Computed values

Formula; Symmetry; Case; Functional; D(E) averaged from about 0.4 eV below to about 0.4 eV above E_F [states/eV per atom]
W2MoNbSe8; P3m1; at 4 GPa; rev-vdW-DF2; 0.219